{"compound": "gas-phase dissociation Cu(OiPr) → Cu + OiPr", "method": "PBE0-D3(BJ)//ωB97X-D3(BJ)", "remark": "not checked against measurements", "bond strength (BDE, 0 K) [eV]": 2.41}
{"compound": "gas-phase dissociation Ta(SiMe3)F4 → TaF4 + SiMe3", "method": "r2SCAN-D4//ωB97X-D3(BJ)", "remark": "not checked against measurements", "bond strength (BDE, 0 K) [eV]": 2.41}
{"compound": "gas-phase bond fission of GaHF yielding GaH + F", "method": "B2GP-PLYP-D3(BJ)//ωB97X-D3(BJ)", "remark": "not checked against measurements", "bond strength (BDE, 0 K) [eV]": 4.06}
{"compound": "gas-phase bond fission of CFI3 yielding CFI2 + I", "method": "ωB97M-V//ωB97X-D3(BJ)", "remark": "not checked against measurements", "bond strength (BDE, 0 K) [eV]": 1.77}
{"compound": "the gas-phase dissociation RuFCl2 → RuCl2 + F", "method": "ωB97M-V//ωB97X-D3(BJ)", "remark": "not checked against measurements", "bond strength (BDE, 0 K) [eV]": 3.25}
{"compound": "gas-phase dissociation TeCl(OiPr) → Te(OiPr) + Cl", "method": "r2SCAN-D4//ωB97X-D3(BJ)", "remark": "not checked against measurements", "bond strength (BDE, 0 K) [eV]": 2.76}
{"compound": "vapor-phase IrO(OH)2 splitting into neutral IrO(OH) and OH fragments", "method": "PBE0-D3(BJ)//ωB97X-D3(BJ)", "remark": "not checked against measurements", "bond strength (BDE, 0 K) [eV]": 3.08}
{"compound": "gas-phase bond fission of Ni(O)H yielding NiO + H", "method": "CCSD(T)//ωB97X-D3(BJ)", "remark": "not checked against measurements; a ground state's spin is unsure", "bond strength (BDE, 0 K) [eV]": 1.80}
{"compound": "gas-phase bond fission of GeFBr3 yielding GeFBr2 + Br", "method": "r2SCAN-D4//ωB97X-D3(BJ)", "remark": "not checked against measurements", "bond strength (BDE, 0 K) [eV]": 3.11}
{"compound": "gas-phase dissociation SeMe(SiH3) → Se(SiH3) + CH3", "method": "CCSD(T)//ωB97X-D3(BJ)", "remark": "not checked against measurements", "bond strength (BDE, 0 K) [eV]": 2.63}
{"compound": "vapor-phase Ge(NH2)2 splitting into neutral Ge(NH2) and NH2 fragments", "method": "B2GP-PLYP-D3(BJ)//ωB97X-D3(BJ)", "remark": "not checked against measurements", "bond strength (BDE, 0 K) [eV]": 3.59}
{"compound": "the gas-phase dissociation S2Cl2 → SSCl + Cl", "system": "parent molecule: disulfur dichloride", "method": "PBE0-D3(BJ)//ωB97X-D3(BJ)", "remark": "not checked against measurements", "bond strength (BDE, 0 K) [eV]": 2.18}